1. Ti in P63/mmc, Se on Ti's site at the top of the slip by 1/3[-12-10] on (10-10): r2SCAN (remark: this method probably overstates the magnetism) magnetic moment of Se (on the site nearest the fault plane) 0.04 μB, magnetic moment of Se (far from the fault) 0.00 μB